TiBr2Cl2 (space group C2, monoclinic) by PBE+D3(BJ) → energy of mixing from TiCl4 and TiBr4 in the C2/c structure 2.924 meV/atom
TiBrCl3 (space group P1, triclinic) by DFT (LDA) (remark: doubtful: it includes the strain energy of another functional's geometry) → energy of mixing from TiCl4 and TiBr4 in the C2/c structure 2.671 meV/atom